Calculated properties

Q: What does PBE+D2 give for γ-Nb4N3?
A: The DOS within ~0.4 eV of E_F is 0.394 states/eV per atom.

Q: What does PBE+D3(BJ) give for tantalum-site niobium (Nb(Ta)) in hexagonal WTaS4 (space group No. 187) (1 out of 4)?
A: The DOS within ~0.4 eV of E_F is 0.337 states/eV per atom.